Relaxed structures from a DFT study of interstitial F at the C core of the Lomer edge dislocation in SiC (F-43m)

They can include metastable forms and reference structures, such as a clean host or a free molecule. Learned potentials proposed many of the starting structures, and made any amorphous part.

The defect in the dipole's cell (C280FSi280, net moment 0.8 μB), relaxed in r2SCAN:
561
Lattice="15.3561 -15.482 -1.5404 15.3562 15.482 1.5401 0 0 12.3218" pbc="T T T"
Si 15.321 -13.817 -0.002
C 16.973 -12.723 -0.003
C 13.922 -12.648 -0.003
Si 15.749 -9.397 -0.003
Si 18.829 -9.441 -0.003
Si 12.738 -9.322 -0.003
Si 9.728 -9.211 -0.003
C 20.43 -8.354 -0.004
C 14.275 -8.266 -0.003
C 17.313 -8.305 -0.003
C 8.186 -8.197 -0.003
C 11.27 -8.209 -0.003
Si 6.647 -5.163 -0.003
Si 9.724 -5.163 -0.003
Si 12.732 -5.074 -0.003
Si 15.728 -4.99 -0.003
Si 18.818 -4.951 -0.005
Si 21.97 -4.872 0.001
Si 25.115 -4.872 0.002
C 8.186 -4.178 -0.003
C 5.178 -4.06 -0.002
C 11.195 -4.059 -0.003
C 14.159 -3.905 -0.003
C 17.208 -3.86 -0.003
C 20.327 -3.797 -0.007
C 26.758 -3.797 -0.005
C 23.543 -3.688 0.007
Si 7.036 -1.041 -0.002
Si 9.335 -1.04 -0.003
Si 4.181 -0.676 -0.002
Si 12.19 -0.675 -0.003
Si 1.132 -0.581 -0.001
Si 15.24 -0.58 -0.003
Si 18.343 -0.513 -0.002
Si 28.742 -0.513 -0.001
Si 21.52 -0.369 -0.007
Si 25.565 -0.369 -0.005
C 15.079 -14.901 1.538
Si 14.078 -11.564 1.538
Si 17.127 -11.63 1.538
C 18.761 -10.56 1.537
C 15.667 -10.488 1.537
C 12.678 -10.376 1.537
Si 8.186 -7.186 1.537
Si 11.271 -7.19 1.537
Si 14.286 -7.198 1.537
Si 17.325 -7.193 1.537
Si 20.435 -7.203 1.535
Si 23.543 -7.206 1.536
C 6.64 -6.178 1.538
C 9.733 -6.178 1.537
C 12.776 -6.12 1.537
C 15.784 -6.083 1.537
C 18.863 -6.076 1.537
C 21.982 -6.043 1.534
Si 8.186 -3.175 1.538
Si 5.251 -3.018 1.538
Si 11.12 -3.017 1.537
Si 14.031 -2.821 1.537
Si 17.081 -2.757 1.538
Si 20.225 -2.666 1.528
Si 26.86 -2.665 1.53
C 6.771 -2.049 1.538
C 9.601 -2.049 1.537
C 3.934 -1.757 1.538
C 12.438 -1.756 1.537
C 15.45 -1.667 1.537
C 18.532 -1.608 1.537
C 28.553 -1.608 1.538
C 21.683 -1.48 1.497
C 25.402 -1.48 1.498
Si 6.239 1.438 1.538
Si 10.133 1.439 1.537
Si 3.053 1.601 1.538
Si 13.318 1.601 1.537
Si 16.408 1.665 1.537
Si 19.428 1.758 1.539
Si 27.658 1.759 1.54
Si 22.253 2.084 1.537
Si 24.834 2.085 1.538
C 8.187 2.41 1.538
C 4.783 2.656 1.538
C 11.59 2.656 1.537
C 14.756 2.759 1.537
C 17.808 2.833 1.536
C 20.698 3.048 1.535
C 26.388 3.048 1.535
C 23.543 3.326 1.531
Si 6.622 5.948 1.537
Si 9.751 5.948 1.537
Si 12.9 6.041 1.537
Si 15.98 6.085 1.538
Si 18.991 6.16 1.537
Si 22 6.271 1.537
C 8.186 7.11 1.536
C 11.299 7.127 1.537
C 14.416 7.177 1.538
C 17.453 7.215 1.538
C 20.459 7.272 1.537
Si 18.996 10.408 1.538
Si 12.911 10.531 1.537
Si 16 10.492 1.538
C 14.521 11.622 1.539
C 17.569 11.576 1.538
Si 23.543 -2.504 1.591
Si 15.321 -13.817 3.078
C 16.973 -12.723 3.078
C 13.922 -12.648 3.079
Si 15.749 -9.397 3.078
Si 18.83 -9.441 3.078
Si 12.738 -9.322 3.078
Si 9.728 -9.211 3.078
C 20.43 -8.354 3.078
C 14.275 -8.266 3.077
C 17.313 -8.304 3.078
C 8.186 -8.197 3.078
C 11.27 -8.209 3.078
Si 6.648 -5.163 3.078
Si 9.724 -5.163 3.078
Si 12.731 -5.074 3.077
Si 15.728 -4.99 3.077
Si 18.82 -4.947 3.077
Si 21.971 -4.891 3.078
Si 25.114 -4.892 3.078
C 8.186 -4.178 3.078
C 5.178 -4.06 3.078
C 11.194 -4.059 3.077
C 14.158 -3.905 3.077
C 17.205 -3.859 3.077
C 20.329 -3.789 3.077
C 23.543 -3.763 3.078
C 26.755 -3.79 3.079
F 23.541 -1.286 3.076
Si 7.036 -1.041 3.078
Si 9.335 -1.04 3.077
Si 4.182 -0.675 3.078
Si 12.188 -0.674 3.077
Si 1.134 -0.58 3.079
Si 15.237 -0.579 3.077
Si 18.342 -0.511 3.077
Si 28.743 -0.512 3.079
Si 21.551 -0.38 3.078
Si 25.538 -0.377 3.079
C 5.902 0.379 3.078
C 10.47 0.379 3.078
C 2.806 0.518 3.079
C 13.566 0.519 3.078
C 16.649 0.581 3.077
C 19.74 0.684 3.077
C 27.345 0.684 3.078
C 22.714 1.097 3.077
C 24.373 1.097 3.078
Si 8.186 3.581 3.078
Si 4.91 3.764 3.078
Si 11.463 3.764 3.078
Si 14.601 3.852 3.078
Si 17.651 3.918 3.077
Si 20.606 4.094 3.077
Si 26.48 4.095 3.078
Si 23.543 4.282 3.077
C 6.596 4.784 3.078
C 9.776 4.784 3.078
C 12.967 4.922 3.078
C 16.063 4.993 3.078
C 19.052 5.106 3.078
C 22.011 5.267 3.077
C 25.074 5.267 3.078
Si 11.294 8.279 3.076
Si 14.404 8.289 3.078
Si 17.442 8.284 3.078
Si 20.457 8.293 3.078
C 9.747 9.438 3.075
C 12.866 9.405 3.078
C 15.945 9.398 3.078
C 18.953 9.362 3.078
Si 14.647 12.725 3.079
Si 17.696 12.661 3.079
C 16.278 13.815 3.079
C 15.075 -14.902 4.619
Si 14.078 -11.564 4.619
Si 17.127 -11.63 4.619
C 18.761 -10.56 4.618
C 15.666 -10.488 4.618
C 12.678 -10.375 4.619
Si 8.186 -7.185 4.618
Si 11.271 -7.189 4.618
Si 14.286 -7.198 4.618
Si 17.325 -7.192 4.618
Si 20.435 -7.203 4.62
Si 23.543 -7.206 4.62
C 6.639 -6.178 4.618
C 9.733 -6.178 4.618
C 12.776 -6.119 4.618
C 15.784 -6.083 4.618
C 18.863 -6.076 4.618
C 21.981 -6.043 4.622
Si 8.186 -3.175 4.618
Si 5.251 -3.018 4.619
Si 11.12 -3.017 4.617
Si 14.032 -2.821 4.617
Si 17.081 -2.757 4.617
Si 20.225 -2.666 4.627
Si 26.859 -2.666 4.628
Si 23.544 -2.504 4.566
C 6.771 -2.049 4.619
C 9.601 -2.049 4.618
C 3.934 -1.757 4.619
C 12.438 -1.756 4.617
C 15.451 -1.667 4.617
C 18.532 -1.608 4.618
C 28.553 -1.608 4.619
Si 6.239 1.438 4.619
Si 10.133 1.439 4.618
Si 3.053 1.601 4.619
Si 13.318 1.602 4.618
Si 16.408 1.665 4.617
Si 19.429 1.758 4.615
Si 27.657 1.759 4.617
Si 22.253 2.084 4.616
Si 24.834 2.085 4.618
C 8.187 2.41 4.618
C 4.783 2.657 4.619
C 11.59 2.656 4.618
C 14.756 2.759 4.618
C 17.808 2.833 4.619
C 20.698 3.048 4.62
C 26.388 3.048 4.62
C 23.543 3.327 4.624
Si 6.622 5.949 4.618
Si 9.751 5.949 4.618
Si 12.899 6.041 4.618
Si 15.979 6.085 4.618
Si 18.991 6.16 4.618
Si 22 6.271 4.618
C 8.186 7.11 4.618
C 11.299 7.128 4.619
C 14.416 7.177 4.619
C 17.454 7.215 4.619
C 20.459 7.272 4.618
Si 18.996 10.408 4.619
Si 12.909 10.535 4.619
Si 16.001 10.492 4.619
C 14.523 11.622 4.619
C 17.57 11.576 4.619
C 21.684 -1.481 4.659
C 25.401 -1.48 4.659
C 23.543 -3.688 6.149
Si 15.318 -13.818 6.159
C 16.972 -12.723 6.159
C 13.92 -12.649 6.16
Si 15.749 -9.397 6.158
Si 18.829 -9.441 6.159
Si 12.738 -9.322 6.159
Si 9.728 -9.21 6.159
C 20.43 -8.354 6.16
C 14.275 -8.266 6.158
C 17.313 -8.304 6.158
C 8.186 -8.196 6.159
C 11.27 -8.209 6.159
Si 6.647 -5.163 6.158
Si 9.724 -5.163 6.158
Si 12.732 -5.073 6.158
Si 15.728 -4.989 6.158
Si 18.818 -4.951 6.16
Si 21.97 -4.872 6.154
Si 25.116 -4.873 6.155
C 8.186 -4.178 6.158
C 5.177 -4.06 6.159
C 11.195 -4.059 6.158
C 14.159 -3.905 6.158
C 17.208 -3.86 6.158
C 20.327 -3.797 6.162
C 26.758 -3.797 6.163
Si 7.036 -1.041 6.159
Si 9.335 -1.04 6.158
Si 4.181 -0.676 6.159
Si 12.19 -0.675 6.158
Si 1.132 -0.581 6.159
Si 15.24 -0.58 6.157
Si 18.343 -0.513 6.157
Si 28.742 -0.513 6.158
Si 21.521 -0.369 6.162
Si 25.564 -0.369 6.163
C 5.901 0.379 6.159
C 10.471 0.379 6.158
C 2.804 0.518 6.159
C 13.568 0.518 6.158
C 16.653 0.58 6.158
C 19.744 0.682 6.163
C 27.341 0.682 6.164
C 22.722 1.061 6.154
C 24.364 1.061 6.155
Si 8.186 3.581 6.159
Si 4.909 3.764 6.159
Si 11.463 3.764 6.158
Si 14.602 3.852 6.158
Si 17.651 3.918 6.158
Si 20.606 4.096 6.159
Si 26.48 4.096 6.16
Si 23.543 4.286 6.161
C 6.596 4.784 6.159
C 9.777 4.784 6.159
C 12.968 4.922 6.159
C 16.063 4.993 6.159
C 19.052 5.106 6.16
C 22.011 5.269 6.16
C 25.075 5.269 6.16
Si 11.294 8.279 6.161
Si 14.404 8.289 6.159
Si 17.442 8.284 6.159
Si 20.457 8.293 6.158
C 9.747 9.438 6.162
C 12.866 9.405 6.159
C 15.945 9.398 6.159
C 18.953 9.362 6.159
Si 14.647 12.725 6.158
Si 17.696 12.661 6.159
C 16.277 13.815 6.159
C 15.071 -14.904 7.699
Si 14.077 -11.563 7.699
Si 17.126 -11.63 7.699
C 18.76 -10.56 7.699
C 15.666 -10.488 7.698
C 12.676 -10.376 7.698
Si 8.186 -7.184 7.699
Si 11.272 -7.188 7.699
Si 14.287 -7.197 7.698
Si 17.325 -7.193 7.699
Si 20.436 -7.202 7.698
Si 23.543 -7.204 7.699
C 6.639 -6.177 7.699
C 9.733 -6.177 7.698
C 12.776 -6.119 7.698
C 15.785 -6.082 7.698
C 18.863 -6.077 7.7
C 21.986 -6.035 7.698
Si 8.186 -3.175 7.699
Si 5.249 -3.017 7.699
Si 11.122 -3.017 7.698
Si 14.036 -2.821 7.698
Si 17.092 -2.758 7.697
Si 20.253 -2.669 7.697
Si 26.832 -2.669 7.698
Si 23.543 -2.542 7.688
C 6.77 -2.049 7.699
C 9.602 -2.049 7.698
C 3.931 -1.757 7.699
C 12.441 -1.756 7.698
C 15.459 -1.667 7.698
C 18.552 -1.609 7.698
C 28.532 -1.61 7.699
C 21.763 -1.479 7.702
C 25.322 -1.479 7.703
Si 6.237 1.438 7.699
Si 10.134 1.438 7.698
Si 3.052 1.6 7.699
Si 13.32 1.601 7.698
Si 16.41 1.664 7.698
Si 19.43 1.759 7.699
Si 27.656 1.759 7.7
Si 22.254 2.075 7.695
Si 24.832 2.076 7.696
C 8.187 2.41 7.699
C 4.782 2.656 7.699
C 11.591 2.656 7.699
C 14.757 2.758 7.699
C 17.81 2.832 7.7
C 20.701 3.044 7.699
C 26.385 3.045 7.699
C 23.543 3.317 7.698
Si 6.622 5.948 7.699
Si 9.751 5.948 7.699
Si 12.9 6.041 7.699
Si 15.979 6.085 7.699
Si 18.991 6.16 7.699
Si 22 6.273 7.699
C 8.186 7.11 7.7
C 11.299 7.127 7.7
C 14.416 7.177 7.699
C 17.453 7.216 7.7
C 20.459 7.273 7.699
Si 18.996 10.409 7.699
Si 12.911 10.531 7.701
Si 16 10.492 7.699
C 14.521 11.622 7.699
C 17.569 11.576 7.699
Si 15.318 -13.818 9.239
C 16.971 -12.724 9.239
C 13.92 -12.649 9.237
Si 15.749 -9.397 9.238
Si 18.829 -9.441 9.239
Si 12.738 -9.322 9.238
Si 9.728 -9.21 9.238
C 20.431 -8.353 9.239
C 14.275 -8.266 9.238
C 17.312 -8.305 9.238
C 8.186 -8.196 9.238
C 11.27 -8.209 9.238
Si 6.647 -5.163 9.239
Si 9.724 -5.163 9.239
Si 12.733 -5.073 9.238
Si 15.73 -4.989 9.238
Si 18.82 -4.949 9.238
Si 21.968 -4.878 9.239
Si 25.118 -4.878 9.239
C 8.186 -4.178 9.239
C 5.177 -4.059 9.24
C 11.195 -4.059 9.238
C 14.161 -3.905 9.238
C 17.211 -3.859 9.238
C 20.335 -3.791 9.238
C 26.75 -3.792 9.24
C 23.543 -3.69 9.239
Si 7.036 -1.04 9.239
Si 9.335 -1.04 9.238
Si 4.179 -0.676 9.239
Si 12.192 -0.675 9.238
Si 1.128 -0.581 9.24
Si 15.243 -0.581 9.238
Si 18.35 -0.515 9.238
Si 28.734 -0.516 9.24
Si 21.547 -0.372 9.238
Si 25.538 -0.372 9.24
C 5.899 0.378 9.239
C 10.473 0.378 9.238
C 2.801 0.517 9.239
C 13.57 0.517 9.238
C 16.658 0.579 9.238
C 19.754 0.676 9.238
C 27.331 0.676 9.239
C 22.725 1.065 9.238
C 24.36 1.065 9.239
Si 8.186 3.581 9.239
Si 4.909 3.763 9.239
Si 11.463 3.763 9.239
Si 14.602 3.852 9.239
Si 17.651 3.919 9.238
Si 20.608 4.094 9.238
Si 26.478 4.095 9.239
Si 23.543 4.28 9.238
C 6.596 4.784 9.239
C 9.777 4.784 9.239
C 12.968 4.921 9.239
C 16.063 4.993 9.239
C 19.053 5.105 9.239
C 22.013 5.266 9.239
C 25.073 5.267 9.239
Si 11.293 8.28 9.239
Si 14.404 8.288 9.24
Si 17.442 8.285 9.239
Si 20.456 8.294 9.239
C 9.743 9.447 9.239
C 12.866 9.404 9.241
C 15.944 9.399 9.24
C 18.952 9.363 9.239
Si 14.636 12.723 9.239
Si 17.691 12.661 9.239
C 16.27 13.814 9.239
C 15.075 -14.902 10.779
Si 14.078 -11.564 10.779
Si 17.127 -11.63 10.779
C 18.761 -10.56 10.778
C 15.666 -10.489 10.778
C 12.678 -10.375 10.778
Si 8.186 -7.185 10.779
Si 11.271 -7.189 10.779
Si 14.287 -7.198 10.778
Si 17.325 -7.194 10.778
Si 20.436 -7.202 10.779
Si 23.543 -7.204 10.779
C 6.639 -6.178 10.779
C 9.733 -6.178 10.779
C 12.776 -6.119 10.778
C 15.785 -6.083 10.778
C 18.863 -6.077 10.777
C 21.986 -6.035 10.779
Si 8.186 -3.175 10.779
Si 5.249 -3.017 10.78
Si 11.122 -3.017 10.779
Si 14.036 -2.821 10.778
Si 17.092 -2.758 10.779
Si 20.254 -2.669 10.78
Si 26.832 -2.669 10.781
Si 23.543 -2.542 10.79
C 6.77 -2.049 10.779
C 9.602 -2.049 10.779
C 3.931 -1.757 10.78
C 12.441 -1.756 10.779
C 15.459 -1.667 10.779
C 18.552 -1.609 10.779
C 28.532 -1.61 10.78
C 21.764 -1.478 10.775
C 25.322 -1.479 10.776
Si 6.237 1.438 10.779
Si 10.134 1.438 10.779
Si 3.052 1.6 10.779
Si 13.32 1.601 10.778
Si 16.41 1.664 10.778
Si 19.43 1.759 10.778
Si 27.656 1.759 10.779
Si 22.254 2.075 10.781
Si 24.832 2.075 10.782
C 8.187 2.41 10.779
C 4.782 2.656 10.779
C 11.591 2.656 10.779
C 14.757 2.758 10.779
C 17.81 2.832 10.778
C 20.701 3.044 10.778
C 26.385 3.045 10.778
C 23.543 3.317 10.778
Si 6.622 5.948 10.779
Si 9.751 5.949 10.779
Si 12.899 6.041 10.779
Si 15.98 6.085 10.779
Si 18.991 6.16 10.778
Si 22 6.272 10.778
C 8.186 7.112 10.779
C 11.298 7.129 10.779
C 14.417 7.176 10.779
C 17.453 7.216 10.779
C 20.459 7.273 10.778
Si 18.995 10.409 10.78
Si 12.909 10.533 10.78
Si 15.998 10.493 10.78
C 14.517 11.622 10.78
C 17.567 11.576 10.78
C 5.901 0.378 12.32
C 10.472 0.379 12.319
C 2.804 0.518 12.32
C 13.568 0.518 12.319
C 16.653 0.58 12.319
C 19.744 0.683 12.314
C 27.342 0.683 12.315
C 22.721 1.061 12.321
C 24.364 1.061 12.322
Si 8.186 3.581 12.319
Si 4.909 3.763 12.319
Si 11.463 3.764 12.319
Si 14.602 3.852 12.319
Si 17.651 3.918 12.318
Si 20.606 4.096 12.318
Si 26.48 4.096 12.318
Si 23.543 4.285 12.316
C 6.596 4.784 12.319
C 9.776 4.784 12.319
C 12.968 4.921 12.319
C 16.063 4.993 12.319
C 19.052 5.106 12.318
C 22.011 5.269 12.317
C 25.075 5.269 12.317
Si 11.293 8.28 12.32
Si 14.404 8.288 12.319
Si 17.442 8.284 12.319
Si 20.457 8.293 12.319
C 9.743 9.447 12.32
C 12.866 9.404 12.319
C 15.944 9.398 12.32
C 18.952 9.362 12.32
Si 14.636 12.724 12.321
Si 17.691 12.661 12.32
C 16.27 13.814 12.32
